crystal & space group & case & theory & remark & result \\
\hline
β-Ga2O3 & C2/m & Ir on Ga's site, in its lowest form at each charge & DD-r2SCAN & not checked against measurements & relaxation volume ΔV_rel of the 0 charge state 3.9 Å³; slope of the defect formation energy versus biaxial strain in the (001) plane (tensile positive) for charge state 0 -83 meV/%; formation energy change per unit tensile strain under [100] uniaxial stress, defect charge 0 -14 meV/% \\
α-Al2O3 & R-3c, no. 167 & La–Zn complex (La(Al)–Zn(Al)), lowest-energy structure taken separately for each charge & DD-r2SCAN & not checked against measurements & defect relaxation volume in charge state -1 at EF = E_VBM 22.8 Å³; relaxation volume of the defect with charge -1, electron chemical potential at the CBM 14.8 Å³; ∂E^f/∂ε_biax, (001) plane, tensile ε > 0, q = -1, EF = VBM -900 meV/%; lowest slope of formation energy vs. tensile strain among defect orientations, uniaxial stress along [100], charge -1, Fermi level at the valence band maximum -346 meV/%; max. dE_f/dε over orientations (uniaxial stress ∥ [100], tensile ε > 0, q = -1, EF = E_VBM) -295 meV/% \\